DFT results

We ran B3LYP-D4/C-PCM on TS3 (aqueous Ge–Si cleavage by HF2⁻, GeH2F-SiH3 cluster model of SiGe) (3 further explicit waters, etchant at 1 mol/L, associative path; at this point: Ge-F forms and 2 H transfers) and found that its Ge-Si distance (bond to the leaving group) is 3.753 Å, its magnitude of the imaginary frequency is 38 cm-1, its Ge-F distance (forming bond) is 2.579 Å and its angle between the forming bond and the bond to the leaving group is 90 degrees.
When the first TS in the aqueous-phase, H3PO4-promoted hydrolysis of the Ge-Si bond of SiGe modeled as the cluster GeH2(OH)-SiH3 (3 further explicit waters, etchant at 1 mol/L, direct path with no adduct; at this point: Ge-O forms, Ge-Si breaks and H transfer) is calculated with B3LYP-D4/C-PCM, the Ge-Si distance (bond to the leaving group) is 3.349 Å, the magnitude of the imaginary frequency is 74 cm-1, the Ge-O distance (forming bond) is 1.850 Å and the angle between the forming bond and the bond to the leaving group is 173 degrees.